DFT results

VTi2Zr2N5 (Immm)
functional: PET-OMat-S (machine-learned potential)
remark: not the ground state
volume: 10.6 Å³/atom

SnZrS4 (P2/m), nanosheet, 2 ML
functional: MACE-MPA-0+D3(BJ) (machine-learned potential)
cleavage energy: 0.44 J/m2

Al2GaInO6 (Cm)
functional: GGA-PBE
hole mass (harmonic mean over directions): 2.748 m_e

CeOS (P3m1)
functional: PBE+D3(BJ)
calculated smallest direct gap: 0.395 eV

ordered CsBr0.5Cl0.5 (R-3m), (11-20) slab, 5.0 Å thin film
functional: GGA-PBEsol
electron affinity: 1.27 eV

rock-salt SrO (Fm-3m), (001) surface, 15.4 Å film
functional: GGA-PBEsol
electron affinity: 1.05 eV
expt.: SrO (Fm-3m): electron affinity 1 eV

hexagonal close-packed elemental ruthenium, (0001) slab, 8.5 Å thin film
functional: r²SCAN+SOC
density of states within about 0.2 eV of the Fermi level: 1.149 states/eV per atom

cubic argentous oxide (Pn-3m), (1 1 1) slab, 5.6 Å thin film
functional: DFT-LDA
remark: doubtful: it includes the strain energy of another functional's geometry
surface energy: 0.79 J/m2